We ran MACE-MPA-0 (machine-learned potential) on tetragonal CaIn<sub>2</sub>Si<sub>2</sub> (space group P4mm, tetragonal) and found that its elastic stiffness coefficient c<sub>11</sub> is 43.42 GPa, its elastic stiffness coefficient c<sub>12</sub> is 19.22 GPa, its elastic stiffness coefficient c<sub>13</sub> is 22.10 GPa, its elastic stiffness coefficient c<sub>33</sub> is 36.71 GPa and its elastic stiffness coefficient c<sub>44</sub> is -4.55 GPa.

When hexagonal TaGaP (space group P-62m, hexagonal) is calculated with PET-OMat-S (machine-learned potential) (remark: doubtful: the cell is unstable against strain in DFT), the elastic stiffness coefficient c<sub>11</sub> is 179.3 GPa, the elastic stiffness coefficient c<sub>12</sub> is 190.4 GPa, the elastic stiffness coefficient c<sub>13</sub> is 103.6 GPa, the elastic stiffness coefficient c<sub>33</sub> is 208.3 GPa and the elastic stiffness coefficient c<sub>44</sub> is 61.20 GPa.

We ran MACE-MPA-0 (machine-learned potential) on tetragonal SrAg<sub>2</sub>O<sub>2</sub> (space group I4<sub>1</sub>/amd, tetragonal) and found that its elastic stiffness coefficient c<sub>11</sub> is 76.79 GPa, its elastic stiffness coefficient c<sub>12</sub> is 31.13 GPa, its elastic stiffness coefficient c<sub>13</sub> is 55.64 GPa, its elastic stiffness coefficient c<sub>33</sub> is 175.2 GPa, its elastic stiffness coefficient c<sub>44</sub> is -42.33 GPa and its highest zone-center phonon frequency of the computed cell is 514.2 cm-1.

When RuFe2Ni (space group P4/mmm) is calculated with MACE-MPA-0 (machine-learned potential), the elastic stiffness coefficient c<sub>11</sub> is 199.8 GPa, the elastic stiffness coefficient c<sub>12</sub> is 202.1 GPa, the elastic stiffness coefficient c<sub>13</sub> is 142.1 GPa, the elastic stiffness coefficient c<sub>33</sub> is 227.5 GPa and the elastic stiffness coefficient c<sub>44</sub> is 120.9 GPa.

We ran SevenNet-l3i5 (machine-learned potential) on trigonal ZrSiC<sub>2</sub> (space group P3m1, trigonal) and found that its elastic stiffness coefficient c<sub>11</sub> is 263.1 GPa, its elastic stiffness coefficient c<sub>12</sub> is 112.6 GPa, its elastic stiffness coefficient c<sub>13</sub> is 95.02 GPa, its elastic stiffness coefficient c<sub>33</sub> is 320.4 GPa and its elastic stiffness coefficient c<sub>44</sub> is -1.55 GPa.

We ran PBE on MoCoSi (space group F-43m) and found that its elastic stiffness coefficient c<sub>11</sub> is 309.1 GPa, its elastic stiffness coefficient c<sub>12</sub> is 153.4 GPa, its elastic stiffness coefficient c<sub>44</sub> is 84.93 GPa, its Poisson's ratio ν<sub>H</sub> in the Hill approximation is 0.324, its longitudinal wave velocity of the polycrystalline aggregate is 6.646 km/s and its shear sound speed (polycrystalline) is 3.393 km/s.

We ran SevenNet-0 (machine-learned potential) on trigonal La<sub>2</sub>LuScO<sub>6</sub> (space group P3m1, trigonal) (remark: doubtful: the cell is unstable against strain in DFT) and found that its elastic stiffness coefficient c<sub>11</sub> is 151.3 GPa, its elastic stiffness coefficient c<sub>12</sub> is 160.9 GPa, its elastic stiffness coefficient c<sub>13</sub> is 63.47 GPa, its elastic stiffness coefficient c<sub>33</sub> is 121.4 GPa and its elastic stiffness coefficient c<sub>44</sub> is 41.60 GPa.

We ran PBE on rhombohedral yttrium orthoaluminate (YAlO<sub>3</sub>) (space group R-3c, rhombohedral) (remark: doubtful: the cell is unstable against strain in DFT) and found that its elastic stiffness coefficient c<sub>11</sub> is 248.6 GPa, its elastic stiffness coefficient c<sub>12</sub> is 266.8 GPa, its elastic stiffness coefficient c<sub>13</sub> is 84.75 GPa, its elastic stiffness coefficient c<sub>33</sub> is 348.7 GPa and its elastic stiffness coefficient c<sub>44</sub> is 110.9 GPa.